DFT results

Task: estimate the DFT-PBEsol result for RuPdNi₂Ge₄ (Pm, no. 6).
Answer: E_form -0.37 eV atom⁻¹

Task: estimate the DFT-PBEsol result for YLuSi₂O₇ (C2, no. 5) (remark: without LO-TO splitting).
Answer: highest optical phonon frequency at Γ 1062 1/cm